compound  symmetry  case  observed  functional  remark  result
Sr2AgInAsPH2  Pmna  -  -  r²SCAN  -  B_0 46 GPa
potassium dithioferrate  P21/c  -  -  r²SCAN  -  E_f -1.03 eV/atom
ordered Ga0.5Al0.5I2  P212121  -  -  r²SCAN  -  shear modulus 3 GPa; modulus of elasticity 7 GPa
In2SeS2(1 0 1) surface  I41md  -  -  r2SCAN+rVV10  may be polar  surface energy σ 0.63 J/m^2
MgSb(BF4)2F3  R3  -  -  r2SCAN+rVV10  -  cell volume per atom 12.3 Å³ per atom
Hf2Co2SnSb  P-4m2  -  -  r²SCAN  -  shear modulus 64 GPa; modulus of elasticity 167 GPa
AgGaTeS  Pna21  -  -  r²SCAN  -  B_0 54 GPa
SnSiO4  P-1  wavelength: 248, thickness: 2000, diameter: 80, bias: 5, gap: HSE06, bands: semilocal  -  AMSET (on r2SCAN's bands)  -  electron mobility (μ_e) in the PD 69.0 cm²/(V s); photodiode hole mobility μ_h 2.5 cm²/(V s)
HfTe(21-30) surface  P-6m2  -  -  GGA-PBEsol  -  surface energy σ 1.34 J/m^2
NaLiCaMgP2  P3m1  -  -  r²SCAN  -  crystal density 2.25 g/cc; ΔE vs. competing phases 66 meV atom⁻¹; cohesive energy of the solid 3.12 eV/atom
ZnAu2GeS4  P-4  -  -  r²SCAN  -  E_f -0.36 eV/atom
MgCuSi  P63/mmc  -  -  r2SCAN, from the Fermi surface  -  average Drude plasma frequency 7.47 eV
Li4Si2H  Cmmm  -  -  r²SCAN  -  net magnetic moment μ 0.00 μ_B/atom
Lu2Mn2O7  Fd-3m  temperature: 300  -  Boltzmann equation in the hybrid HSE06  without scattering by spins  direction-averaged lattice thermal conductivity κ_lat at room temperature from the HSE06 phonon BTE 3.69 W m⁻¹ K⁻¹; HSE06-BTE phonon thermal conductivity at room temperature, minimised over all directions 3.69 W m⁻¹ K⁻¹; HSE06 Boltzmann-transport lattice thermal conductivity anisotropy (highest/lowest direction) at room temperature 1.00
Mg2CdAs2  I41/acd  -  -  r²SCAN  -  E_f -0.58 eV/atom
yttrium titanium tantalate  P21/c  -  -  r2SCANh  without LO-TO splitting  ω_max(Γ) 876 cm-1
Be3SeS2  I-4m2  temperature: 300  -  Boltzmann equation in PET-MAD, on a structure that the potential relaxed and DFT didn't  -  MLIP-BTE fraction of phonon thermal conductivity arising from intermode tunneling at room temperature 0.15 %; four-phonon scattering fraction for heat-carrying phonons at room temperature (BTE, MLIP) 4.9 %; Λ at κ_cum/κ_L = 0.5 (MLP-based phonon BTE, 300 K) 207.8 nm; κ_ph(300 K) along a from Boltzmann transport with a machine-learned force field 90.83 W m⁻¹ K⁻¹; lattice thermal conductivity along the b axis at room temperature from the Boltzmann transport equation with a machine-learning potential 90.83 W m⁻¹ K⁻¹; lattice contribution to the c-axis thermal conductivity at room temperature from Boltzmann transport theory with a machine learning potential (MLP) 55.21 W m⁻¹ K⁻¹
AgCuB2Se4  I-4  temperature: 300  -  Boltzmann equation in PET-MAD, on a structure that the potential relaxed and DFT didn't  -  mean lattice thermal conductivity κ_L at room temperature (BTE, machine learning potential) 1.95 W m⁻¹ K⁻¹; κ_ph at room temperature along the most thermally conductive direction, from the BTE using a machine learning potential (MLP) 1.97 W m⁻¹ K⁻¹; LTC in the most thermally resistive direction at room temperature from the phonon Boltzmann equation with MLIP force constants 1.93 W m⁻¹ K⁻¹; κ_L anisotropy (max/min) at room temperature from the phonon BTE with an ML potential 1.02; average isotopically pure lattice thermal conductivity at room temperature (BTE, machine-learning potential) 2.04 W m⁻¹ K⁻¹; phonon ⟨Γ/ω⟩ at room temperature (MLIP, BTE) 2.62 %
NaMnAs  P4/nmm  temperature: 300  -  Boltzmann equation in r2SCAN  -  mean relative phonon linewidth at room temperature (r2SCAN) 1.2 %; wave-like tunneling fraction of the lattice thermal conductivity at room temperature from the Boltzmann transport equation with r2SCAN 1.96 %
Li3BaYMg2Sb4  P3m1  -  -  HSE  -  computed E_gap 0.73 eV
Sb4O4BrF3(0 0 1) surface  P21/m  -  -  r2SCAN+rVV10  -  surface energy σ 0.15 J/m^2
TiWSi4  P4/mmm  -  -  r²SCAN  -  cell volume per atom 13.7 Å³ per atom
Ta2Mo4C3N3  Cm  -  -  r²SCAN  -  cell volume per atom 10.3 Å³ per atom
VMn2Co3Ge3(1 0 1) surface  Ima2  -  -  r²SCAN  -  surface energy σ 1.66 J/m^2
Ga3Si2As3  R3m  -  -  DD-r2SCANH with spin-orbit coupling  -  difference between the lowest direct and fundamental band gaps (E_dir − E_g) in DD-r2SCANH 0.42 eV
La6Co2Ga  Immm  double counting: fixed, kelvin: 600, wavelength: 555  -  r2SCAN+DMFT at 600 K with a fixed double counting, paramagnetic, from the conductivity under 0.5 eV  -  DMFT plasma frequency from the optical conductivity below 0.5 eV 3.56 eV
BiTa7O19  P-6c2  -  -  r2SCANh  -  computed minimum direct energy gap 4.38 eV; computed E_gap with SO coupling 3.99 eV; crystal density 8.84 g/cc; ΔE vs. competing phases -11 meV atom⁻¹
GaSiSbTe  R3m  -  -  HSE06+D3  -  computed E_gap 0.25 eV
yttrium borate  R-3c  -  -  a learned potential, quasi-harmonic to first order, on a structure that the potential relaxed and DFT didn't  -  linear thermal expansion coefficient α_c at room temperature calculated with a machine learning interatomic potential 10.7 ppm/°C
TiCl2  P-3m1  -  density 3.15 g/cm³ (CdI2 type, high-temperature modification, powder, X-ray density)  optB86b-vdW  -  crystal density 3.43 g/cc; ΔE vs. competing phases 110 meV atom⁻¹; density of states at the Fermi level 0.76 per eV per atom
LaPt4Cu  P-6m2  (20-21) surface  -  r²SCAN  -  surface energy σ 1.62 J/m^2
CsCdInS3  Cmcm  -  -  r2SCAN with the gap of HSE06, with independent particles  -  k_film(193 nm) 1.64; thin-film refractive index (n) at λ = 193 nm 1.97